compound, symmetry, method, result
La8 Pt1 S3 Se4, R-3m, r²SCAN+rVV10, unscreened Drude plasma frequency ħω_p 2.45 eV; minimum unscreened plasma energy over polarizations 2.40 eV; lowest plasmon frequency 11.53 eV; −ε′/ε″ (633 nm) 0.48; opaque-surface solar absorptance α_sol 53 %; T_vis of a 10 nm film 73 %
Sr2Pd5Cu2Sb, P4/mbm, r²SCAN, unscreened Drude plasma frequency ħω_p 2.75 eV; minimum unscreened plasma energy over polarizations 2.39 eV; lowest plasmon frequency 9.69 eV; opaque-surface solar absorptance α_sol 46 %; T_vis of a 10 nm film 22 %; spectral width of the hyperbolic regime 0.00 eV
Pt3 Rh1, P4/mmm, r²SCAN, unscreened Drude plasma frequency ħω_p 7.49 eV; minimum unscreened plasma energy over polarizations 6.98 eV; −ε′/ε″ (633 nm) 0.94; opaque-surface solar absorptance α_sol 20 %; T_vis of a 10 nm film 15 %; spectral width of the hyperbolic regime 0.00 eV
Al1 Ga1 Zn1, C2/m, r²SCAN, unscreened Drude plasma frequency ħω_p 9.61 eV; minimum unscreened plasma energy over polarizations 8.75 eV; lowest plasmon frequency 14.21 eV; −ε′/ε″ (633 nm) 1.1; opaque-surface solar absorptance α_sol 16 %; T_vis of a 10 nm film 8 %
FeCuGe, P4/nmm, r²SCAN, unscreened Drude plasma frequency ħω_p 5.98 eV; minimum unscreened plasma energy over polarizations 5.46 eV; lowest plasmon frequency 17.46 eV; opaque-surface solar absorptance α_sol 39 %; T_vis of a 10 nm film 25 %; spectral width of the hyperbolic regime 0.00 eV
ScAlGe, Pnma, r²SCAN, unscreened Drude plasma frequency ħω_p 3.01 eV; minimum unscreened plasma energy over polarizations 2.39 eV; lowest plasmon frequency 16.02 eV; opaque-surface solar absorptance α_sol 43 %; T_vis of a 10 nm film 24 %; spectral width of the hyperbolic regime 0.00 eV
Ca1 La2 Te3, Immm, r²SCAN+rVV10, unscreened Drude plasma frequency ħω_p 3.81 eV; minimum unscreened plasma energy over polarizations 2.97 eV; lowest plasmon frequency 10.10 eV; opaque-surface solar absorptance α_sol 62 %; T_vis of a 10 nm film 78 %; spectral width of the hyperbolic regime 0.00 eV
Fe3 Ge1 Mn2, I4_1/amd, r²SCAN, unscreened Drude plasma frequency ħω_p 2.30 eV; lowest plasmon frequency 17.71 eV; −ε′/ε″ (633 nm) 0.10; opaque-surface solar absorptance α_sol 39 %; T_vis of a 10 nm film 17 %; spectral width of the hyperbolic regime 0.00 eV
Ag2 Al1 Ga1, C2/c, r²SCAN, unscreened Drude plasma frequency ħω_p 6.92 eV; minimum unscreened plasma energy over polarizations 6.65 eV; lowest plasmon frequency 11.34 eV; −ε′/ε″ (633 nm) 0.72; opaque-surface solar absorptance α_sol 25 %; T_vis of a 10 nm film 15 %
Ir2 La4 Mg3, P2/m, r²SCAN, unscreened Drude plasma frequency ħω_p 2.77 eV; minimum unscreened plasma energy over polarizations 2.06 eV; lowest plasmon frequency 11.92 eV; −ε′/ε″ (633 nm) 0.17; opaque-surface solar absorptance α_sol 41 %; T_vis of a 10 nm film 28 %
Ca6 Mg1 Ni1, R-3m, r²SCAN, unscreened Drude plasma frequency ħω_p 3.08 eV; minimum unscreened plasma energy over polarizations 2.98 eV; lowest plasmon frequency 8.88 eV; −ε′/ε″ (633 nm) 1.9; opaque-surface solar absorptance α_sol 25 %; T_vis of a 10 nm film 58 %
Au2 Ca5 Pd2, Cmce, r²SCAN, unscreened Drude plasma frequency ħω_p 3.01 eV; minimum unscreened plasma energy over polarizations 2.80 eV; lowest plasmon frequency 9.17 eV; −ε′/ε″ (633 nm) 0.65; opaque-surface solar absorptance α_sol 40 %; T_vis of a 10 nm film 44 %
Ca3 Ir1 La1, C2/m, r²SCAN, unscreened Drude plasma frequency ħω_p 2.09 eV; minimum unscreened plasma energy over polarizations 1.72 eV; lowest plasmon frequency 9.57 eV; −ε′/ε″ (633 nm) 0.60; opaque-surface solar absorptance α_sol 44 %; T_vis of a 10 nm film 51 %
Bi3 Si1 Te4 Y8, R-3m, r²SCAN+rVV10, unscreened Drude plasma frequency ħω_p 3.81 eV; lowest plasmon frequency 1.08 eV; spectral width of the transmission window above the plasmon 0.00 eV; opaque-surface solar absorptance α_sol 62 %; T_vis of a 10 nm film 40 %; spectral width of the hyperbolic regime 0.00 eV
Ba4 La3 Te8 Y1, R-3m, r²SCAN+rVV10, unscreened Drude plasma frequency ħω_p 3.48 eV; minimum unscreened plasma energy over polarizations 3.26 eV; lowest plasmon frequency 11.13 eV; opaque-surface solar absorptance α_sol 67 %; T_vis of a 10 nm film 87 %; spectral width of the hyperbolic regime 0.00 eV
Al1 Ni1 Zr1, Pnma, r²SCAN, unscreened Drude plasma frequency ħω_p 3.48 eV; minimum unscreened plasma energy over polarizations 2.75 eV; lowest plasmon frequency 16.31 eV; −ε′/ε″ (633 nm) 0.12; opaque-surface solar absorptance α_sol 42 %; T_vis of a 10 nm film 29 %
Au2 In5 La4, P2/m, r²SCAN, unscreened Drude plasma frequency ħω_p 3.40 eV; minimum unscreened plasma energy over polarizations 2.56 eV; lowest plasmon frequency 11.33 eV; −ε′/ε″ (633 nm) 0.39; opaque-surface solar absorptance α_sol 39 %; T_vis of a 10 nm film 30 %
Ag5In2, Cccm, r²SCAN, unscreened Drude plasma frequency ħω_p 7.14 eV; minimum unscreened plasma energy over polarizations 6.73 eV; lowest plasmon frequency 7.63 eV; −ε′/ε″ (633 nm) 1.4; opaque-surface solar absorptance α_sol 17 %; T_vis of a 10 nm film 28 %
In1 Pt4 Tb1, F-43m, r²SCAN, unscreened Drude plasma frequency ħω_p 3.68 eV; lowest plasmon frequency 13.08 eV; opaque-surface solar absorptance α_sol 42 %; T_vis of a 10 nm film 15 %; average interband contribution to Im(ε) in the 800–2500 nm range 38
Si4 Ta1 W1, C2/m, r²SCAN, unscreened Drude plasma frequency ħω_p 4.40 eV; minimum unscreened plasma energy over polarizations 3.30 eV; lowest plasmon frequency 21.38 eV; opaque-surface solar absorptance α_sol 52 %; T_vis of a 10 nm film 20 %; spectral width of the hyperbolic regime 0.00 eV
Mo2 Ti6 Zr1, P-3m1, r²SCAN, unscreened Drude plasma frequency ħω_p 2.91 eV; minimum unscreened plasma energy over polarizations 2.26 eV; lowest plasmon frequency 9.75 eV; −ε′/ε″ (633 nm) 0.22; opaque-surface solar absorptance α_sol 37 %; T_vis of a 10 nm film 24 %
Ge2 In2 Sr1, P-3m1, r²SCAN, unscreened Drude plasma frequency ħω_p 1.58 eV; minimum unscreened plasma energy over polarizations 1.12 eV; lowest plasmon frequency 12.50 eV; opaque-surface solar absorptance α_sol 52 %; T_vis of a 10 nm film 18 %; spectral width of the hyperbolic regime 0.00 eV
Al4 Tb1, Imma, r²SCAN, unscreened Drude plasma frequency ħω_p 4.07 eV; minimum unscreened plasma energy over polarizations 3.28 eV; lowest plasmon frequency 14.96 eV; −ε′/ε″ (633 nm) 0.18; opaque-surface solar absorptance α_sol 33 %; T_vis of a 10 nm film 12 %
As1 La2 Se1, R-3m, r²SCAN+rVV10, unscreened Drude plasma frequency ħω_p 4.33 eV; lowest plasmon frequency 1.46 eV; spectral width of the transmission window above the plasmon 0.53 eV; opaque-surface solar absorptance α_sol 59 %; T_vis of a 10 nm film 66 %; spectral width of the hyperbolic regime 0.00 eV
Ga1 O1 Zr3, Cmcm, r²SCAN, unscreened Drude plasma frequency ħω_p 3.39 eV; minimum unscreened plasma energy over polarizations 1.85 eV; lowest plasmon frequency 16.51 eV; opaque-surface solar absorptance α_sol 46 %; T_vis of a 10 nm film 25 %; spectral width of the hyperbolic regime 0.00 eV
Ba1 Ga12 Pd6, R-3m, r²SCAN, unscreened Drude plasma frequency ħω_p 2.78 eV; minimum unscreened plasma energy over polarizations 2.68 eV; lowest plasmon frequency 13.37 eV; −ε′/ε″ (633 nm) 0.29; opaque-surface solar absorptance α_sol 35 %; T_vis of a 10 nm film 17 %
Ag1 Ir2 La2, Immm, r²SCAN, unscreened Drude plasma frequency ħω_p 3.70 eV; minimum unscreened plasma energy over polarizations 3.43 eV; lowest plasmon frequency 12.26 eV; opaque-surface solar absorptance α_sol 48 %; T_vis of a 10 nm film 28 %; spectral width of the hyperbolic regime 0.00 eV
CoCuSb, P4/nmm, r²SCAN, unscreened Drude plasma frequency ħω_p 4.90 eV; minimum unscreened plasma energy over polarizations 4.15 eV; lowest plasmon frequency 15.66 eV; opaque-surface solar absorptance α_sol 45 %; T_vis of a 10 nm film 28 %; spectral width of the hyperbolic regime 0.00 eV
Ca9 N2 Sb3, P-3m1, r²SCAN+rVV10, unscreened Drude plasma frequency ħω_p 2.24 eV; minimum unscreened plasma energy over polarizations 2.09 eV; lowest plasmon frequency 12.46 eV; opaque-surface solar absorptance α_sol 71 %; T_vis of a 10 nm film 75 %; spectral width of the hyperbolic regime 0.00 eV
Ca1 Ga4 Mg1, Immm, r²SCAN, unscreened Drude plasma frequency ħω_p 4.57 eV; minimum unscreened plasma energy over polarizations 4.12 eV; lowest plasmon frequency 13.35 eV; opaque-surface solar absorptance α_sol 38 %; T_vis of a 10 nm film 9 %; spectral width of the hyperbolic regime 0.00 eV
Ir5 Si2 Y1, Immm, r²SCAN, unscreened Drude plasma frequency ħω_p 4.61 eV; minimum unscreened plasma energy over polarizations 3.95 eV; lowest plasmon frequency 21.14 eV; −ε′/ε″ (633 nm) 0.02; opaque-surface solar absorptance α_sol 40 %; T_vis of a 10 nm film 23 %
Pt1 Sb5 Ti10, I422, r²SCAN, unscreened Drude plasma frequency ħω_p 1.94 eV; minimum unscreened plasma energy over polarizations 1.30 eV; lowest plasmon frequency 17.77 eV; −ε′/ε″ (633 nm) 0.06; opaque-surface solar absorptance α_sol 46 %; T_vis of a 10 nm film 36 %